First-principles data

| formula | symmetry | functional | remark | mixing enthalpy with respect to Cm In3GaAl2As6 and Cm In3GaAl2P6 [meV/atom] |
|---|---|---|---|---|
| Al2 As2 Ga1 In3 P4 | Cm, monoclinic | HSE12s | doubtful: it includes the strain energy of another functional's geometry | 0.151 |
| Al2 As5 Ga1 In3 P1 | Cm, monoclinic | SCAN+rVV10 | doubtful: it includes the strain energy of another functional's geometry | -0.235 |